[r2SCAN shifted to the HSE06 gap] MoN4Sr3 (Pmn2_1): refractive index at 589 nm (along a) = 2.40, refractive index at 589 nm (along b) = 2.41, refractive index at 589 nm (along c) = 2.35
[DFT-r2SCAN] NiSiSr2 (Amm2): mean Bader basin volume (Sr) = 22.7 Å³, mean Bader basin volume (Ni) = 29.1 Å³, mean Bader basin volume (Si) = 34.1 Å³
[r2SCAN+rVV10] C24H20I2N4O10 (P-1): mean Bader basin volume (C) = 9.6 Å³, mean Bader basin volume (H) = 4.8 Å³, mean Bader basin volume (O) = 16.5 Å³, mean Bader basin volume (N) = 11.3 Å³, mean Bader basin volume (I) = 42.5 Å³
[DFT-r2SCAN] CoPd2Se4 (C2/m): mean Bader charge (Co) = 0.58 e, mean Bader charge (Pd) = 0.26 e, mean Bader charge (Se) = -0.28 e
[DFT-r2SCAN] Au4BiLa2Zn (P-3m1): permittivity at 633 nm (ε1) = 0.78, permittivity at 633 nm (ε2) = 19
[DFT-r2SCAN] AlSrY (Cmcm): interband ε2 (3 eV) = 5.8, interband ε2 (5 eV) = 4.4
[DFT-r2SCAN] LaBiF6 (Amm2): mean Bader basin volume (La) = 17.0 Å³, mean Bader basin volume (Bi) = 16.0 Å³, mean Bader basin volume (F) = 13.0 Å³
[DFT-HSE06] MoS4Ta (Cmm2): calculated band gap = 0.55 eV